When antimony on the selenium site (site 1 of 6) in a sheet of WMo₄S₄Se₆ (1 in 12) is calculated with DFT-LDA (remark: doubtful: it includes the strain energy of another functional's geometry), the substitution energy is 2.12 eV.
We ran r2SCAN meta-GGA on ruthenium on the hafnium site in NaCl-type HfC (1 in 16) and found that its substitution energy is 4.48 eV.
When In substituting for Sn (site 2 of 3) in HfSn3S8 (Pm) (1 in 6) is calculated with DFT-LDA (remark: doubtful: it includes the strain energy of another functional's geometry), the substitution energy is 0.39 eV.
We ran HSE06 hybrid DFT on cobalt on the platinum site (10-fold site) in MoPt₂Si₃ (No. 26) (1 in 8) and found that its substitution energy is 1.18 eV.